r2SCAN with spin–orbit coupling gives MnLa$_2$Si (Amm2) a MAE/V of 0.11 MJ/m³ and a magnetocrystalline anisotropy energy of 0.077 meV per magnetic atom.

r2SCAN with spin–orbit coupling gives Ti4NbMn5 (P4/mmm) a MAE/V of -0.22 MJ/m³ and a magnetocrystalline anisotropy energy of -0.064 meV per magnetic atom.

r2SCAN with spin–orbit coupling gives Co3Pd5 (Cmmm) a MAE/V of 0.92 MJ/m³, a magnetocrystalline anisotropy energy of 0.21 meV per magnetic atom, a magnetocrystalline anisotropy field μ₀H_A of 2.8 T, a magnetic hardness parameter κ of 1.30 and a theoretical limit of the magnetic energy product (BH)_max of 137 kJ/m³.

r2SCAN with spin–orbit coupling predicts that CrIn$_2$BiO$_6$ (R3) has a MAE/V of 0.0022 MJ/m³ and a magnetocrystalline anisotropy energy of 0.0018 meV per magnetic atom.

r2SCAN with spin–orbit coupling gives WMn2Ni9 (P4/mmm) a MAE/V of -0.76 MJ/m³ and a magnetocrystalline anisotropy energy of -0.11 meV per magnetic atom.

r2SCAN with spin–orbit coupling predicts that CrGaNa$_2$F$_8$ (Cmmm) has a MAE/V of 0.051 MJ/m³ and a magnetocrystalline anisotropy energy of 0.048 meV per magnetic atom.

r2SCAN with spin–orbit coupling gives NiCo$_4$Sc$_5$ (P4/mmm) a MAE/V of -0.042 MJ/m³ and a magnetocrystalline anisotropy energy of -0.010 meV per magnetic atom.

r2SCAN with spin–orbit coupling predicts that Eu$_2$H$_3$Br (P-3m1) has a MAE/V of -2.61 MJ/m³ and a magnetocrystalline anisotropy energy of -0.82 meV per magnetic atom.

r2SCAN with spin–orbit coupling gives MnCrS4 (C2/m) a MAE/V of 0.029 MJ/m³, a magnetocrystalline anisotropy energy of 0.0094 meV per magnetic atom, a magnetocrystalline anisotropy field μ₀H_A of 0.13 T, a magnetic hardness parameter κ of 0.33 and a theoretical limit of the magnetic energy product (BH)_max of 45 kJ/m³.

r2SCAN with spin–orbit coupling predicts that Ni$_2$NbHfSi$_4$ (P4mm) has a MAE/V of -0.15 MJ/m³ and a magnetocrystalline anisotropy energy of -0.053 meV per magnetic atom.

r2SCAN with spin–orbit coupling predicts that CoMnAs (Pnma) has a MAE/V of 0.093 MJ/m³, a magnetocrystalline anisotropy energy of 0.012 meV per magnetic atom, a magnetocrystalline anisotropy field μ₀H_A of 0.26 T, a magnetic hardness parameter κ of 0.38 and a theoretical limit of the magnetic energy product (BH)_max of 132 kJ/m³.

r2SCAN with spin–orbit coupling predicts that MnPdCu4 (C2/m) has a MAE/V of 0.062 MJ/m³, a magnetocrystalline anisotropy energy of 0.030 meV per magnetic atom, a magnetocrystalline anisotropy field μ₀H_A of 0.23 T and a magnetic hardness parameter κ of 0.40.

r2SCAN with spin–orbit coupling predicts that AlFeMnB$_2$ (Amm2) has a MAE/V of 0.017 MJ/m³.

r2SCAN with spin–orbit coupling predicts that RuCrV (P4/nmm) has a MAE/V of -0.17 MJ/m³ and a magnetocrystalline anisotropy energy of -0.020 meV per magnetic atom.

r2SCAN with spin–orbit coupling predicts that MnPdCu2 (P4/mmm) has a MAE/V of 0.19 MJ/m³, a magnetocrystalline anisotropy energy of 0.064 meV per magnetic atom, a magnetocrystalline anisotropy field μ₀H_A of 0.47 T, a magnetic hardness parameter κ of 0.47 and a theoretical limit of the magnetic energy product (BH)_max of 212 kJ/m³.

r2SCAN with spin–orbit coupling gives Zn$_3$FeZr$_2$ (R-3m) a MAE/V of -0.12 MJ/m³ and a magnetocrystalline anisotropy energy of -0.072 meV per magnetic atom.